DFT results

InGaSe3 (space group P63/mmc), on the lattice of InGaS3 by SevenNet-0 (machine-learned potential) => softest optical mode frequency at q = 0 (negative if unstable) -62.66 1/cm
α-LiGaO2 (space group R-3m), -1.5% uniaxial strain along [0001] by PET-OMat-S (machine-learned potential) => softest optical mode frequency at q = 0 (negative if unstable) 196.3 1/cm